formula & symmetry & system & theory & remark & result \\
\hline
Ga2SbAs & I-42d, tetragonal & Sb on the Ga site & r2SCAN+rVV10 with HSE06 band edges & - & unpaired electrons (charge +2) 0.00; unpaired electrons (charge +1) 1; unpaired electrons (charge 0) 0.00 \\
tetragonal lutetium pyrogermanate(101) surface & - & O termination above O, from the bulk band edges & hybrid DFT (HSE06) & - & ionization energy 8.6 eV \\
Ca2Ir2Ge(001) surface & C2/c, monoclinic & a half layer of Ge termination above Ca & DFT (r2SCAN) & - & surface energy 1.3 J/m2 \\
Zr5Ti7O24 & Pc, monoclinic & O monovacancy, 2a position (0.06, 0.34, 0.33), optimal growth conditions for forming this defect & r2SCAN with HSE06 band edges & further charges may be stable & formation energy with Fermi level in mid gap -0.82 eV \\
CaV0.5Rh0.5O3 & Pnma, orthorhombic & random-alloy phase & r2SCAN+U & - & mixing energy -33.5 meV/atom; interaction parameter -0.670 eV per shared site; net spin moment 0.00 μB/atom; density 4.96 g/cm³; volume above Vegard's law 0.3 % \\
Hf4CuP(101) surface & P4/mcc, tetragonal & 2 Hf termination above CuP & DFT (r2SCAN) & - & outer atoms move out from slab middle (Hf) -0.17 Å \\
monoclinic Cu6Sn5 & - & isolated As impurity & DFT (r2SCAN) & it replaces Sn & heat of solution at saturation 0.36 eV; change of volume -4.5 Å³ per solute atom \\
As2Se2S & C2/m, monoclinic & H interstitial & DD-RSH-CAM & - & transition level above valence band (+1/-1) 0.92 eV; transition level below conduction band (+1/-1) 0.11 eV \\
CaIn2O4 (calcium indate) & Fd-3m, cubic & O-site F & r2SCAN with HSE06 band edges & - & transition level above valence band (+1/0) 3.51 eV; transition level below conduction band (+1/0) 0.05 eV \\
NiGaCr4Se8(111) surface & F-43m, cubic & Ga termination above 4 Se, from the bulk band edges & DFT (r2SCAN) & - & electron affinity 5.6 eV \\
beta-silicon nitride & - & complex of a Si monovacancy and Si-site C & DFT (r2SCAN) & the host may rearrange around C_Si–v_Si(-1); C_Si–v_Si can rearrange into a lower defect & transition level above valence band (0/-1) 1.06 eV \\
MnTiVSe2S2(001) surface & Cm, monoclinic & Se termination above V, from the bulk band edges & hybrid DFT (HSE06) & - & electron affinity 5.2 eV \\
Ca4Ta2O9 & P21/c, monoclinic & Ta-site Ti, site 4e, (x, y, z) = (0.33, 0.51, 0.16), μ limit with the lowest defect E_form & r2SCAN with HSE06 band edges & - & formation energy with Fermi level at valence band top (charge +2) -0.73 eV; formation energy with Fermi level at valence band top (charge +1) 0.19 eV; formation energy with Fermi level at valence band top (charge 0) 1.60 eV; formation energy with Fermi level at valence band top (charge -1) 2.77 eV; formation energy with Fermi level at valence band top (charge -2) 8.08 eV \\
CuP10 & P-1 & (100) surface, ending in 4 P over 3 P & r2SCAN+rVV10 & - & outer atoms move out from slab middle (P) 0.04 Å \\
CaBi2O4 & C2/m & self-trapped electron & DFT (r2SCAN) & no self-trapped carrier was found & trapping energy 0.00 eV \\
Sc2W3O12 & Pbcn & Sc on W's site, site 8d at 0.14 0.4 0.38 & r2SCAN with HSE06 band edges & further charges may be stable & transition level above valence band (+2/+1) 2.08 eV; transition level below conduction band (+2/+1) 3.67 eV; transition level above valence band (+1/0) 2.15 eV; transition level below conduction band (+1/0) 3.60 eV; transition level above valence band (0/-1) 3.05 eV; transition level below conduction band (0/-1) 2.70 eV \\
Ho2SbO2 & I4/mmm & (001) surface, ending in half a plane of Sb over Ho & DFT (r2SCAN) & - & tensile surface stress averaged over directions -0.5 N/m \\
CaSeO4 (calcium selenate) & Cmce, orthorhombic & (010)-oriented surface, O termination above CaSeO2, from the bulk band edges & DFT (r2SCAN) & - & ionization energy 8.3 eV \\
diamond-cubic Ge & Fd-3m & Si on Ge's site next to interstitial Li & hybrid DFT (HSE06) & shallow levels aren't counted & only stable charge 1 e \\
m-hafnia & - & complex of O-site S and Hf-site Lu & DFT (r2SCAN) & a level of Lu_Hf–S_O may be missing & binding energy (positive if they attract) (Lu_Hf(-1) + S_O(+4) → Lu_Hf–S_O(+3)) 1.25 eV; binding energy (positive if they attract) (Lu_Hf(-1) + S_O(+2) → Lu_Hf–S_O(+1)) 0.73 eV; binding energy (positive if they attract) (Lu_Hf(-1) + S_O(0) → Lu_Hf–S_O(-1)) 0.17 eV \\
beta-Ga2O3 & C2/m & Li on Ga's site & hybrid DFT (HSE06) & shallow levels aren't counted & highest stable charge 1 e; lowest stable charge -2 e \\
ZnAl2GeN4 & I-42m, tetragonal & Zn-site Ni, chemical potentials set by the host's decomposition products & r2SCAN with HSE06 band edges & further charges may be stable & formation energy with Fermi level in mid gap 2.72 eV \\
BaPdSn(010) surface & P21/c, monoclinic & BaSn termination above Pd & DFT (r2SCAN) & - & surface energy 0.9 J/m2 \\
BiScO3 (bismuth scandate) & R3c, rhombohedral & Bi monovacancy, in the growth limit that most favours this defect & r2SCAN with HSE06 band edges & - & formation energy with Fermi level in mid gap 0.58 eV \\
anti-ThCr2Si2-type Gd2BiO2 & - & isolated Zr impurity & DFT (r2SCAN) & it replaces Gd; with a chemical potential of -2.88 eV for the replaced atom & heat of solution from its element -2.04 eV \\
NaCdAs & Pnma & Li on Cd's site & r2SCAN with HSE06 band edges & - & transition level above valence band (0/-1) 0.02 eV; transition level below conduction band (0/-1) 0.22 eV \\
Bi3In5S12 & C2/m, monoclinic & Bi-site Sn, 4i position, fractional coordinates 0.45, 0, 0.29 & r2SCAN with HSE06 band edges & - & zero phonon line (electron capture at charge 0) 1.36 eV; relaxation energy (electron capture at charge 0) 0.52 eV; mean phonon energy (electron capture at charge 0) 24 meV; lower bound on the Huang Rhys factor (electron capture at charge 0) 21.3; classical barrier to nonradiative capture (electron capture at charge 0) 0.34 eV; emission peak if radiative (electron capture at charge 0) 0.84 eV \\
MnPS3 (manganese phosphorus trisulfide) & P-31m, trigonal & - & hybrid DFT (HSE06) & - & theoretical layer band gap 3.12 eV \\
Nb4RhIr3(112) surface & Pmmm, orthorhombic & Nb4RhIr3 termination above Nb4RhIr3 & DFT (r2SCAN) & - & work function 4.2 eV \\
sinoite (disilicon dinitride oxide) & - & complex of a N monovacancy and O-site F & hybrid DFT (HSE06) & F_O–v_N(0) can rearrange into a lower defect; F_O–v_N can rearrange into a lower defect & transition level above valence band (+2/0) 2.15 eV; transition level below conduction band (+2/0) 4.46 eV; transition level above valence band (0/-1) 4.63 eV; transition level below conduction band (0/-1) 1.98 eV \\
Dy3AgGeS7 & P63, hexagonal & Ag-site Sr & r2SCAN with HSE06 band edges & - & emission width at 300 K (hole capture at charge -1) 0.37 eV \\
Ga5As3Se3 & Pmm2, orthorhombic & As-site O, on the 1c site with fractional coordinates (0.5, 0, 0.25) & hybrid DFT (HSE06) & - & transition level above valence band (+1/-1) 0.76 eV; transition level below conduction band (+1/-1) 0.71 eV \\